Calculated properties

Calculations on the reaction GeH4(g) + NH2* → NH(GeH3)* + H2(g) (exchange with a surface group; the molecule's Ge atom gives one of its own H atoms to the leaving group, and takes the surface's) at a surface Al atom on otherwise uncovered (10-10) surface of AlN (with an H-terminated N neighbour, 1.23 nm² supercell) with ωB97M-V//r²SCAN+rVV10 (remark: not checked against measurements; a lower path may exist; the reference surface relaxed to a lower form; the surface rearranged as it relaxed) yield an activation energy from an intermediate of 3.61 eV, an apparent barrier referenced to separated reactants of 2.52 eV and a reverse activation energy from the adsorbed products of 2.55 eV.
Calculations on the band of the bend of OH bonded to Hf and Si (the higher in wavenumber of 2 such; one mode per cell) at the reacting site after the step O-Hf(C5H5)(OH)2* + H2O → O-Hf(OH)3* + CpH (earlier: HfCp(NMe2)3 binds at O-H and loses NMe2 as HNMe2, then H2O replaces the grafted group's NMe2 with OH, releasing HNMe2 (twice)) on α-cristobalite SiO2(101) with 4.9 single silanols per nm² (1.6 nm² cell) with PBEsol (remark: not checked against measurements; the product may have lower forms) yield a surface-normal component of the infrared intensity per cell of 260 km/mol.
Calculations on the recoil ejection of F from the surface of initially bare Mo(110), then modified (added F: 7.2 per nm²) (kick along the outward normal to the F atom, which has 3 F-Mo bonds to the surface and is outermost, 0.84 nm² cell at 0 K) with RPBE on r²SCAN geometries (remark: the same calculation in r2SCAN missed its lab check on differences between elements' cohesive energies) yield an energy to remove a neutral F atom to infinity without relaxation of 4.92 eV.
With r2SCAN, we obtain for a Zn atom (bonded to 4 O; 3.33 Å from the defect) at an O vacancy (charge +2; the missing O was bonded to 2 In and 2 Zn; nearest metals Zn at 2.2 Å, Zn at 2.2 Å, Ga at 2.7 Å, In at 2.8 Å and In at 2.9 Å) in In-Ga-Zn oxide (amorphous, 1:1:4 metal atomic ratio) (remark: such values missed their lab check; a learned potential made the glass) a ⁶⁷Zn C_Q of 25.0 MHz and an EFG tensor asymmetry of 0.69.